Simulation summary

ScTaTiFe3 (I4/mmm)
functional: PBEsol
ΔH_f: -0.32 eV atom⁻¹

Ca4La4IrRu (I4/mmm)
functional: HSE06
ΔH_f: -0.26 eV atom⁻¹

Sr3Hf3Sb2P4 (P-1)
functional: WC
ΔH_f: -1.10 eV atom⁻¹

Mo3Mn3Ir3Si2Ge (Imm2)
functional: r2SCAN
remark: doubtful
ΔH_f: -0.39 eV atom⁻¹

TaAu2Cu (P4mm)
functional: r2SCAN
ΔH_f: -0.01 eV atom⁻¹

HfNb4 (C2/m)
functional: HSE06
ΔH_f: 0.07 eV atom⁻¹

LaNi2AsN (Cmcm)
functional: HSE06
ΔH_f: -0.76 eV atom⁻¹

Ba3NF3 (Pm-3m)
functional: r2SCAN+D3(BJ)
ΔH_f: -2.85 eV atom⁻¹

KMg4PAs2 (P4/mmm)
functional: optPBE-vdW
ΔH_f: -0.71 eV atom⁻¹

InGaY4As6 (Cm)
functional: MACE-MPA-0 (machine-learned potential)
ΔH_f: -0.82 eV atom⁻¹

SrIn2P2 (P63/mmc)
functional: PBEsol
ΔH_f: -0.62 eV atom⁻¹

Ca2HfZrSb3P (Pm)
functional: PBEsol
ΔH_f: -0.89 eV atom⁻¹

CdHgZn2S4 (R3m)
functional: rSCAN
remark: doubtful: it includes the strain energy of another functional's geometry
ΔH_f: -0.70 eV atom⁻¹

KLu2FeO6 (R-3)
functional: SOGGA
remark: doubtful: it includes the strain energy of another functional's geometry
ΔH_f: -2.29 eV atom⁻¹

ZrAl2Si (I4/mmm)
functional: PBEsol
ΔH_f: -0.52 eV atom⁻¹

Al4GeO8 (C2/m)
functional: PBEsol
ΔH_f: -2.77 eV atom⁻¹

Sc6IrRuPt4 (C2/m)
functional: BEEF-vdW
remark: doubtful: it includes the strain energy of another functional's geometry
ΔH_f: -1.07 eV atom⁻¹

Al6PAs3Sb2 (P3m1)
functional: LDA
remark: doubtful: it includes the strain energy of another functional's geometry
ΔH_f: -0.36 eV atom⁻¹

Sr3CaO8 (P2)
functional: PBEsol
ΔH_f: -2.00 eV atom⁻¹

Tl2SiCl6 (Fm-3m)
functional: LDA
ΔH_f: -1.27 eV atom⁻¹

Rh2Cu3 (I4/mmm)
functional: HSE06
remark: doubtful
ΔH_f: 0.06 eV atom⁻¹

La3Zn2Ge (P4/mmm)
functional: SevenNet-l3i5 (machine-learned potential)
ΔH_f: -0.49 eV atom⁻¹

Al4SeS3Cl4 (P1)
functional: rVV10
ΔH_f: -1.40 eV atom⁻¹

Bi2Te3 (R3m)
functional: PET-MAD-S 1.6+D3(BJ) (machine-learned potential)
ΔH_f: -0.29 eV atom⁻¹
lab value: Bi2Te3 (R-3m): formation enthalpy = -77.38 kJ/mol (273 K, metal solution calorimetry)

Mg2Cd3Se5 (Cm)
functional: AM05
remark: doubtful: it includes the strain energy of another functional's geometry
ΔH_f: -0.82 eV atom⁻¹

GaZrCN (R3m)
functional: LDA
remark: doubtful: it includes the strain energy of another functional's geometry
ΔH_f: -0.48 eV atom⁻¹

BSF (P3m1)
functional: PET-MAD-S 1.6+D3(BJ) (machine-learned potential)
ΔH_f: -1.66 eV atom⁻¹

Al2AsSb (P3m1)
functional: AM05
ΔH_f: -0.20 eV atom⁻¹

RhSn2 (I4/mcm)
functional: HSE06
remark: doubtful: it includes the strain energy of another functional's geometry
ΔH_f: -0.51 eV atom⁻¹

ZrTeHBr (R3m)
functional: RPA@r2SCAN
ΔH_f: -1.12 eV atom⁻¹

In5Al2As4Sb3 (R3m)
functional: SevenNet-l3i5 (machine-learned potential)
ΔH_f: -0.20 eV atom⁻¹

WRuNi2 (P4/mmm)
functional: MS2
remark: doubtful: it includes the strain energy of another functional's geometry
ΔH_f: -0.01 eV atom⁻¹